{"compound": "rhombohedral Bi2GeS4", "space_group": "R-3m", "method": "HSE06+D3", "computed bandgap energy [eV]": 1.04}
{"compound": "rhombohedral Sn7Sb2Te2", "space_group": "R-3m", "method": "PBEsol", "magnetic moment [μB/atom]": 0.00}
{"compound": "SrZnOSe", "space_group": "P63mc", "method": "rev-vdW-DF2", "formation enthalpy [eV per atom]": -1.88}
{"compound": "hexagonal RbAg2Au3", "space_group": "P6/mmm", "method": "r2SCAN", "magnetic moment [μB/atom]": 0.00}
{"compound": "orthorhombic Na2S5", "space_group": "Pnma", "method": "DD-r2SCANH", "computed bandgap energy [eV]": 3.60}
{"compound": "monoclinic FeNi8", "space_group": "C2/m", "method": "r2SCAN", "modulus of rigidity [GPa]": 106, "Young's modulus of elasticity [GPa]": 273}
{"compound": "monoclinic LiNbO2F2", "space_group": "P21", "method": "r2SCANh, of the electrons alone, at long wavelengths", "optical birefringence": 0.453, "RI": 1.867}
{"compound": "Ni2GaAl", "space_group": "P-6m2", "method": "r2SCAN", "volume per atom [Å3/atom]": 13.8}
{"compound": "orthorhombic CdSbO2Br", "space_group": "Cmcm", "method": "r2SCAN", "volume per atom [Å3/atom]": 18.2}
{"compound": "Sc3CoC4", "space_group": "Immm", "method": "PBEsol", "D_calc [g/cm^3]": 4.66, "energy relative to competing phases [meV per atom]": -63, "electronic density of states at the Fermi level N(EF) [per eV per atom]": 0.40}
{"compound": "monoclinic Ag2ZnO2", "space_group": "C2/c", "method": "r2SCAN", "bulk modulus B [GPa]": 67}
{"compound": "cubic Ti4ON3", "space_group": "Pm-3m", "method": "r2SCAN", "phonon-limited resistivity at 300 K along the most conductive direction (r2SCAN, with any spin-orbit correction) [μΩ-cm]": 27.25, "phonon-limited resistivity–density product at 300 K [μΩ cm g/cm³]": 148.3}
{"compound": "Mg7NiO8", "space_group": "P4/mmm", "method": "r2SCAN+U", "highest magnetic moment on any atom [μ_B]": 1.66, "saturation magnetic polarisation Js [T]": 0.00, "E(lowest non-FM order) − E(FM) [meV per magnetic atom]": -94}
{"compound": "tetragonal Ba2Sr4PbFe4O10Cl6", "space_group": "P4/mmm", "method": "r2SCAN+U", "modulus of rigidity [GPa]": 26, "Young's modulus of elasticity [GPa]": 68}
{"compound": "trigonal BiHgSe(01-13)", "space_group": "P-3m1", "method": "r2SCAN+rVV10", "remark": "perhaps lowered by a distortion", "specific surface energy [J m-2]": 0.32}
{"compound": "cubic SrMoO3", "space_group": "Pm-3m", "method": "r2SCAN, with independent particles", "k (film, λ = 248 nm)": 0.54, "film refractive index at 248 nm": 2.58}
{"compound": "hexagonal BeTe(10-10)", "space_group": "P63mc", "method": "r2SCAN", "specific surface energy [J m-2]": 0.50}
{"compound": "Li2CN2", "space_group": "I4/mmm", "system": "(101) surface", "method": "r2SCAN", "specific surface energy [J m-2]": 0.37}
{"compound": "tetragonal Hf2O3(001)", "space_group": "P-4m2", "method": "r2SCAN", "electron work function [eV]": 3.14}
{"compound": "orthorhombic Tm2HfN3", "space_group": "Immm", "method": "r2SCAN", "optical transmission window width above the lowest-energy plasmon [eV]": 0.77, "bandwidth of hyperbolic dispersion [eV]": 0.00, "C* (CIE L*C*h)": 67, "CIELAB L*": 55, "a* value": 61, "color coordinate b*": 29}
{"compound": "monoclinic MgSb4O11", "space_group": "C2", "method": "r2SCAN", "volume per atom [Å3/atom]": 11.4}
{"compound": "hexagonal HfTaCP", "space_group": "P-6m2", "method": "PBEsol", "magnetic moment [μB/atom]": 0.00}
{"compound": "HfGeBr6", "space_group": "R3", "method": "r2SCAN", "computed bandgap energy [eV]": 3.08}
{"compound": "cubic Cu3Si", "space_group": "Pm-3m", "method": "PBEsol", "modulus of rigidity [GPa]": 66, "Young's modulus of elasticity [GPa]": 174}